Computed values

Within r2SCAN + dilute-defect thermodynamics, interstitial Si in niobium disilicide [P6₂22] (remark: not checked against measurements) is found to have an effective energy of formation of the defect at low temperature, stoichiometric crystal of 3.18 eV.